Calculated properties

In₃Sb₃SeS₂Te₆, isolated sheet by HSE06 (remark: doubtful: it includes the strain energy of another functional's geometry) => mixing energy relative to isostructural InSbSeTe₂ and InSbSTe₂ sheets -0.630 meV/atom